Q: What does r²SCAN give for ScZr4S8 (R-3m)?
A: The E_f is -1.91 eV per atom.